Within PBEsol, CuAl2SiN4 in P-6m2 is found to have a unit-cell parameter a of 3.165 angstrom and a unit-cell edge length c of 9.117 angstrom. Ca₆AsNSb₂ in No. 225 was studied in r2SCAN, where its volume equals 27 Å3/atom. SnSi₂GeO₈ in No. 5 was studied in LDA (remark: doubtful: it includes the strain energy of another functional's geometry), where its energy relative to the composition-weighted average of SiGeO₄ and SnSiO₄ in their C2221 forms equals -0.038 meV/atom. Within BLYP, ordered AlP₀.₂₅As₀.₇₅ in No. 38 is found to have a computed largest gap near EF of 1.706 eV and a computed energy separation between the highest filled and lowest empty states of 1.706 eV.